First-principles data

| compound | symmetry | case | lab value | method | result |
|---|---|---|---|---|---|
| DyCu₂Pb | No. 225 | - | - | PBEsol+U | magnetic moment 1.20 Bohr magnetons per atom |
| chalcopyrite ZnGeP₂ | No. 122 | uniaxial strain ε = +1% along [110] | unstrained ZnGeP2 (I-42d): density = 4.162 g/cm³ (single crystal); unstrained ZnGeP2 (chalcopyrite, I-42d): a = 5.465, c = 10.771 Å (298 K) | DFT-HSE06 | unit cell dimension a 5.498 Å; cell parameter along the c axis 10.69 Å; density 4.110 g cm⁻³; average nearest-neighbor distance 2.343 Å; shortest Zn–X distance (X in the first shell) 2.381 Å; maximum first-shell Zn–neighbour separation r_max 2.390 Å |